First-principles data

At the SevenNet-0 (machine-learned potential) level, Cu6Ag2RhNi3 (No. 107) shows an enthalpy of formation of 0.06 eV/atom. At the PBEsol level, CoZr2Hf (No. 36) shows an enthalpy of formation of -0.23 eV/atom. According to r2SCAN, Sc2Te3 (No. 71) has an enthalpy of formation of -1.42 eV/atom. According to mBEEF, PdPt2B (No. 63) (remark: doubtful: it includes the strain energy of another functional's geometry) has an enthalpy of formation of -0.25 eV/atom. According to LDA, Pt2PdSi2 (No. 127) (remark: doubtful: it includes the strain energy of another functional's geometry) has an enthalpy of formation of -0.52 eV/atom. At the r2SCAN+SOC level, Sn2Au (No. 15) (remark: doubtful: it includes the strain energy of another functional's geometry) shows an enthalpy of formation of -0.01 eV/atom. As measured, Sn2Au (ε, Pbca) has a formation enthalpy of -42.43 kJ/mol, or -0.1466 eV/atom (273 K). At the r2SCAN+SOC level, ScHfN2 (R-3m) (remark: doubtful: it includes the strain energy of another functional's geometry) shows an enthalpy of formation of -2.12 eV/atom. According to r2SCAN, CrMo (No. 221) has an enthalpy of formation of 0.18 eV/atom. According to LDA, Ga2MgSe2Te2 (No. 5) has an enthalpy of formation of -0.58 eV/atom. According to TPSS, Ga4WCrTi4 (No. 83) (remark: doubtful: it includes the strain energy of another functional's geometry) has an enthalpy of formation of -0.32 eV/atom. At the LDA level, Mn3FeB4 (Pm) (remark: doubtful: it includes the strain energy of another functional's geometry) shows an enthalpy of formation of -0.48 eV/atom. At the r2SCAN level, Co2Ge (No. 62) shows an enthalpy of formation of -0.01 eV/atom. According to r2SCAN, Al3Ga2PtSc3 (No. 189) has an enthalpy of formation of -0.94 eV/atom. According to HSE06, Co3MnB2 (No. 42) (remark: doubtful: it includes the strain energy of another functional's geometry) has an enthalpy of formation of -0.17 eV/atom. According to OFR2, Pd2SrAs4 (No. 139) has an enthalpy of formation of -0.44 eV/atom. At the rVV10 level, a free-standing 2D crystal of ordered PtS1.5Se0.5 (No. 8) (1L nanosheet) shows an enthalpy of formation of -0.32 eV/atom. According to LAK, Sn2PbS2Se (No. 36) (remark: doubtful: it includes the strain energy of another functional's geometry) has an enthalpy of formation of -0.53 eV/atom. According to r2SCAN, Ag2Cs3Cl3Br2 (No. 139) has an enthalpy of formation of -1.56 eV/atom. According to vdW-DF3-opt2, Al3BP3As (No. 25) (remark: doubtful: it includes the strain energy of another functional's geometry) has an enthalpy of formation of -0.37 eV/atom. At the r2SCAN level, Hf2CuLaN4 (No. 63) shows an enthalpy of formation of -1.51 eV/atom. According to MS0, ordered NiS0.5Se1.5 (No. 12) (remark: doubtful: it includes the strain energy of another functional's geometry) has an enthalpy of formation of -0.28 eV/atom. According to PET-MAD-S 1.6 (machine-learned potential), RhPt3Cu12 (P4/mmm) has an enthalpy of formation of -0.11 eV/atom. According to r2SCAN, ZnSnTe2 (No. 186) (remark: doubtful: it includes the strain energy of another functional's geometry) has an enthalpy of formation of -0.31 eV/atom. According to SCAN+rVV10, Mg3Ba (No. 194) (remark: doubtful: it includes the strain energy of another functional's geometry) has an enthalpy of formation of 0.03 eV/atom.